Si(100)-(2×1):Cl (one Cl per dimer atom) after exchange of 6.8 Cl per nm² for F, one impact of a neutral 25 eV Ar atom, along the normal, straight-in line passing 1.31 Å from Si (z = −2.5 Å) and 0.63 Å from Si (z = −3.8 Å), z from the top, slab at 0 K, when the projectile feels its largest force; r2SCAN molecular dynamics (remark: one trajectory, not a mean); net force on the projectile 16.1 eV/Å; distance between the projectile and the nearest Si atom 1.79 Å; vertical distance of the projectile below the host's top atom (negative above it) 1.46 Å; instantaneous projectile kinetic energy 12.22 eV
Al₃Ni (#62), defect pair of a missing nickel atom and the carbon interstitial (v_Ni–Cᵢ); r2SCAN (remark: a host atom left its site as it relaxed; another form has nearly the same energy); relaxation volume V_rel calculated with a supercell of 192 lattice sites 0.5 Å3; shortest defect–Al distance 1.97 Å; C–vacancy-centre distance 1.84 Å
Ta₄N₅ (#87), iron interstitial (Feᵢ); r2SCAN; Fe Bader charge 1.10 e; Fe magnetic moment 3.10 Bohr magnetons; Ω_rel 4.3 Å3; nearest Fe–N separation 2.19 Å
Sb/Re(0001) (single adatom); PBEsol (remark: the same calculation in r2SCAN+rVV10 missed its lab check on barriers); activation energy for adatom hopping along the easiest direction 0.120 eV
SiCl4 adsorbed on Si-terminated C54-TiSi2(111) precovered with 3.3 (Cp) per nm², in-plane cell area 1.82 nm²; rev-vdW-DF2 (remark: this method missed its lab check on clean surfaces); ΔE_ads (negative for stable adsorption) -0.41 eV
bare GaN(10-10), ordered monolayer of the carboxylic acid C3H6O2 (R-COOH → RCOO* + H*, R = ethyl, H* on a surface anion); BEEF-vdW on rev-vdW-DF2 geometries (remark: this kind of calculation missed its lab check); grafting density giving the lowest per-molecule energy (of 2.43, 3.04 and 4.06) 3.04 molecules/nm²
amorphous In-Ga oxide (In:Ga = 1:5), Ga atom (bonded to 5 O; 3.28 Å from the defect) at interstitial H (charge -1; as H on metal; nearest metals Ga at 1.5 Å, Ga at 2.3 Å, Ga at 2.9 Å, Ga at 3.3 Å and In at 3.4 Å); LAK on r2SCAN geometries (remark: such values missed their lab check; a learned potential made the glass; usually not the lowest form at this charge); ⁷¹Ga quadrupolar coupling constant C_Q -20.0 MHz
adsorbate-free GaP(110), etch step *PH2 + *PH → *P + PH3(g) (PH3 forming from PH2 and a neighbouring PH; once the site has reacted with 3 HF), simulation cell of 1.25 nm²; HSE06-D3(BJ)//r2SCAN+rVV10 (remark: not checked against measurements; the initial surface may have a lower form); ΔE‡ 0.84 eV